With DFT (PBEsol), we obtain for α-B (R-3m) a Hill shear modulus of 204.1 GPa, an E_VRH of 466.9 GPa, an elastic stiffness constant C11 of 471.4 GPa, an elastic stiffness constant C12 of 113.2 GPa and an elastic stiffness constant C13 of 46.95 GPa. As measured, B (phase not stated) has a shear modulus of 201 GPa (ceramic, ultrasonic velocity) and a Young's modulus of 400 GPa (fiber).